## monoclinic MoIr5(100) surface in C2/m, #12, 12.2 Å thick layer
DFT (r2SCAN) results
E_surf: 3.12 J/m2